Computed values

compound, symmetry, case, theory, nearest-neighbor distance of Zn at the dislocation core [Å], Löwdin charge on Zn at the dislocation core [e], "distance r from the core center, most stable site [Å]", percentage excess in Voronoi volume at its preferred site in the pristine core [%]
W, Im-3m, "Zn on W's site at the 1/2⟨111⟩ screw dislocation, Burgers vector 1/2⟨111⟩, line along ⟨111⟩, one defect per 8.2 Å of line", DFT (PBEsol), 2.65, 1.08, 1.5, 3.4